Calculated properties

When magnesite (magnesium carbonate) in R-3c, No. 167 (uniaxially strained by -4.5% along [1-100], zero transverse strain) is calculated with DFT-PBEsol, the energy relative to the unstrained cell is 17.62 meV/atom and the uniaxial stress, positive in tension is -13.56 GPa.

We ran r2SCAN+D3(BJ) on yttrium vanadate in I41/amd, No. 141 (+3% [001]/[100] shear strain) and found that its energy relative to the unstrained cell is 1.840 meV/atom and its shear stress is 1.488 GPa.

We ran DFT-r2SCAN on SrLaAuSTe2 in Cmcm, No. 63 (-1.6% isotropic strain within the (001) plane) and found that its energy relative to the unstrained cell is 4.382 meV/atom and its mean in-plane stress, positive in tension is -1.532 GPa.

We ran DFT-PBEsol on ordered Mg0.75Zn0.25O in C2/m, No. 12 (+1.5% biaxial (100) strain at constant perpendicular cell length) and found that its energy relative to the unstrained cell is 4.994 meV/atom and its mean in-plane stress, positive in tension is 5.876 GPa.

We ran DFT (LDA) on the Sc-Fe-Ru-In compound Sc2FeRuIn2 in Amm2, No. 38 (+1.2% strain applied along the [100] axis) and found that its energy relative to the unstrained cell is 1.298 meV/atom and its uniaxial stress, positive in tension is 2.002 GPa.

We ran SevenNet-0+D3(BJ) (machine-learned potential) on ThCdNAs in R-3m (-0.75% uniaxial strain along [11-20]) and found that its energy relative to the unstrained cell is 0.282 meV/atom and its uniaxial stress, positive in tension is -0.601 GPa.

We ran DFT-r2SCAN on rock-salt stannous telluride (-2.25% strain applied along the [001] axis) and found that its energy relative to the unstrained cell is 7.692 meV/atom and its uniaxial stress, positive in tension is -3.348 GPa.

We ran BEEF-vdW on ordered Cd0.25Hg0.75O in Pm, No. 6 (+2% biaxial (010) strain at constant perpendicular cell length) and found that its energy relative to the unstrained cell is 4.836 meV/atom and its mean in-plane stress, positive in tension is 2.306 GPa.

When TiPd2 in I4/mmm (+2% uniaxial strain along [100]) is calculated with DFT (LDA) (remark: doubtful), the energy relative to the unstrained cell is -4.407 meV/atom.

We ran PET-OMat-S+D3(BJ) (machine-learned potential) on RbLiSnCl6 in P312 (-1.6% biaxial strain in the (0001) plane) and found that its energy relative to the unstrained cell is 1.461 meV/atom and its mean in-plane stress, positive in tension is -0.482 GPa.

When aluminium tetraoxycarbide in Cmc21, No. 36 (+1% isotropic strain within the (001) plane) is calculated with r2SCAN+D3(BJ)-ATM, the energy relative to the unstrained cell is 1.970 meV/atom and the mean in-plane stress, positive in tension is 2.551 GPa.

When Be2PN3 in Cmc21, No. 36 (+1.5% strain applied along the [001] axis) is calculated with DFT-r2SCAN, the energy relative to the unstrained cell is 3.057 meV/atom and the uniaxial stress, positive in tension is 8.287 GPa.

When rock-salt indium mononitride in Fm-3m, No. 225 (+4.5% [110]/[001] shear strain) is calculated with r2SCAN+D3(BJ), the energy relative to the unstrained cell is 10.79 meV/atom and the shear stress is 6.136 GPa.

We ran PET-MAD-S 1.6 (machine-learned potential) on the copper scandium aluminum selenide Cu2ScAlSe4 in I-42m, No. 121 (+1.5% isotropic strain within the (001) plane) and found that its energy relative to the unstrained cell is 1.919 meV/atom and its mean in-plane stress, positive in tension is 0.891 GPa.

We ran DFT-r2SCAN on ordered Cs0.5Rb0.5Te in Pmc21, No. 26 (+2% biaxial (001) strain at constant perpendicular cell length) and found that its energy relative to the unstrained cell is 2.877 meV/atom and its mean in-plane stress, positive in tension is 0.499 GPa.

When Al5P4Sb in I-4 (-4.5% biaxial strain in the (001) plane) is calculated with DFT-r2SCAN, the energy relative to the unstrained cell is 39.01 meV/atom and the mean in-plane stress, positive in tension is -6.628 GPa.